Task: estimate the r2SCAN+rVV10 result for Bi2SeCl2 [C2/m].
Answer: electron effective mass m* 0.50 mₑ

Q: What does r2SCAN+U give for monoclinic Sr4Bi4Mn2Nb4O23 [No. 12]?
A: The electron effective mass m* is 0.53 mₑ.

Task: estimate the r2SCAN meta-GGA result for orthorhombic Hg2(HF2)F3 [No. 63].
Answer: electron effective mass m* 0.47 mₑ

Q: What does r2SCAN+rVV10 give for monoclinic Cu2CdI3Br [No. 8]?
A: The electron effective mass m* is 0.26 mₑ.

Task: estimate the r2SCAN meta-GGA result for M-Nb2O5 [I4/mmm].
Answer: electron effective mass m* 0.56 mₑ
In the lab, Nb2O5 (phase not stated) shows an electron mass of 3 m_e (density-of-states).

Q: What does r2SCAN+rVV10 give for rhombohedral PbZrO3 [No. 148]?
A: The electron effective mass m* is 1.10 mₑ.

Q: What does r2SCAN+U+rVV10 give for trigonal K3Fe2Cl9 [No. 164]?
A: The electron effective mass m* is 3.20 mₑ.

Task: estimate the r2SCAN+U+rVV10 result for triclinic CsPb2CrBr8 [No. 2].
Answer: electron effective mass m* 15.00 mₑ

Q: What does r2SCAN+rVV10 give for KBiSn2Br8 [P2/m]?
A: The electron effective mass m* is 0.49 mₑ.

Task: estimate the r2SCAN+rVV10 result for triclinic C22H22N2O6 [No. 2].
Answer: electron effective mass m* 5.70 mₑ

Task: estimate the r2SCAN meta-GGA result for Na3HoSi2O7 [P63/m].
Answer: electron effective mass m* 0.52 mₑ

Task: estimate the r2SCAN+rVV10 result for GdInBr6 [C2].
Answer: electron effective mass m* 1.10 mₑ

Task: estimate the r2SCAN+U result for rhombohedral Y3MoO6 [No. 148].
Answer: electron effective mass m* 0.54 mₑ

Task: estimate the r2SCAN+rVV10 result for monoclinic InSCl [No. 14].
Answer: electron effective mass m* 0.37 mₑ

Task: estimate the r2SCAN+U result for monoclinic BaCuFeF7 [No. 5].
Answer: electron effective mass m* 36.00 mₑ

Task: estimate the r2SCAN meta-GGA result for monoclinic KLiTiS3 [No. 15].
Answer: electron effective mass m* 1.70 mₑ

Q: What does r2SCAN+rVV10 give for rhombohedral RbScGa2Cl6 [No. 146]?
A: The electron effective mass m* is 8.70 mₑ.

Task: estimate the r2SCAN+U result for triclinic Cu2MnPaO6 [No. 1].
Answer: electron effective mass m* 10.00 mₑ

Q: What does r2SCAN+rVV10 give for tetragonal Cd2SnSiAs4 [No. 82]?
A: The electron effective mass m* is 0.06 mₑ.

Task: estimate the r2SCAN meta-GGA result for orthorhombic K5(AsO4)F2 [No. 38].
Answer: electron effective mass m* 0.55 mₑ

Q: What does r2SCAN meta-GGA give for triclinic PtGaF6 [No. 2]?
A: The electron effective mass m* is 4.80 mₑ.

Task: estimate the r2SCAN+U result for orthorhombic ZnFeSnO4 [No. 74].
Answer: electron effective mass m* 0.29 mₑ

Q: What does r2SCAN+U give for trigonal NaMgMoF6 [No. 163]?
A: The electron effective mass m* is 2.10 mₑ.

Q: What does r2SCAN+rVV10 give for rhombohedral UBr2F [No. 160]?
A: The electron effective mass m* is 0.91 mₑ.